Computed values

We ran r2SCAN on the Ga_Al–N_i center in wurtzite AlN (defect charge of +3) (remark: such values missed their lab check) and found that its initial-state N 1s core-level shift ΔEB with respect to the perfect crystal for the atom at 3.2 Å from the defect centre is 1.70 eV, its initial-state N 1s core-level shift ΔEB with respect to the perfect crystal for the atom at 3.7 Å from the defect centre is 1.52 eV and its initial-state N 1s core-level shift ΔEB with respect to the perfect crystal for the atom at 5.1 Å from the defect centre is 1.99 eV.

When the B_N–Mg_B center in h-BN (expt. lattice, Q = -1) is calculated with r2SCAN (remark: such values missed their lab check), the N 1s binding energy shift from the defect-free crystal in the initial-state approximation, for one atom 2.0 Å from the defect centre (lower value of 2 site types at this distance) is -2.66 eV, the N 1s BE shift vs. defect-free bulk in the initial-state approximation (single atom 2.0 Å from the defect centre, higher-valued of 2 environments at this distance) is -2.56 eV, the N 1s binding energy shift from the defect-free crystal in the initial-state approximation, for one atom 3.2 Å from the defect centre (lower value of 2 site types at this distance) is -1.33 eV, the average initial-state N 1s core-level shift (CLS, binding-energy scale) from pristine bulk for 2 atoms in the shell 3.2 Å from the defect center, higher in value of the shell's 2 environments is -0.55 eV, the initial-state N 1s core-level shift ΔEB with respect to the perfect crystal for the atom at 3.3 Å from the defect centre is 0.53 eV and the initial-state N 1s core-level shift ΔEB with respect to the perfect crystal for the atom at 3.9 Å from the defect centre is -1.46 eV.